Simulation summary

We ran DFT (r2SCAN) on hafnium-site palladium (Pd_{Hf}) in monoclinic hafnium oxide (space group P2₁/c) (defect charge of 0) and found that its q_Bader(Hf) for one atom 3.1 Å from the defect center is 2.64 e, its q_Bader(Hf) for one atom 3.3 Å from the defect center is 2.65 e, its mean Bader charge on 2 Hf atoms at 3.4 Å from the defect centre is 2.65 e, its q_Bader(O) for one atom 3.4 Å from the defect center is -1.30 e, its mean Bader charge on 2 Hf atoms at 3.6 Å from the defect centre is 2.65 e and its q_Bader(O) for one atom 3.6 Å from the defect center is -1.29 e.